Simulation summary

formula & system & functional & remark & result \\
\hline
short-circuited metal-ferroelectric-metal capacitor of P4mm PbTiO$_3$(001) with SrO-terminated SrRuO$_3$(001) as the metal & 17 cation planes thick, ending in TiO2, cubic perovskite SrRuO3 strained to fit the film, abrupt single-domain model, with Sn in place of all the outermost cations at its top interface, polarized toward the top interface, planes counted from the interface that the polarization points away from & r2SCAN+rVV10 & not checked against measurements & N(E$_F$) in cation plane 1 0.010 per eV per cation; N(E$_F$) in cation plane 2 0.0017 per eV per cation; N(E$_F$) in cation plane 3 0.00017 per eV per cation; N(E$_F$) in cation plane 4 4.8e-05 per eV per cation; N(E$_F$) in cation plane 5 1.2e-05 per eV per cation; N(E$_F$) in cation plane 6 1.2e-06 per eV per cation \\
isolated neutral P–Ar diatomic system & lowest electronic state found, classical scattering by the repulsive part of the potential, by centre-of-mass energy & scalar-relativistic ωB97M-V & not checked against measurements & σ$_{MT}$(E = 100 eV) 3.37 Å²; σ$_{MT}$(E = 300 eV) 1.86 Å²; σ$_{MT}$(E = 1000 eV) 0.797 Å²; σ$_{MT}$(E = 3000 eV) 0.340 Å² \\